Computed values

r²SCAN+rVV10 predicts that the reaction InMe2* → InMe* + Me* (further dissociation; following InMe3 → InMe2* + Me*; the grafted In is bonded to two O of the surface) on clean (10-10) facet of wurtzite-phase ZnO (1.34 nm² cell) has a bond distance of the new C-Zn bond in the product state of 1.97 angstrom.